DFT results

| Crystal | Symmetry | System | Theory | Volume [Å3/atom] |
|---|---|---|---|---|
| Ba2ScO3F | P4/nmm | -1.6% [001] uniaxial strain | HSE | 16.6 |
| Y4Te3Se4 | C2/m | - | TM | 29.2 |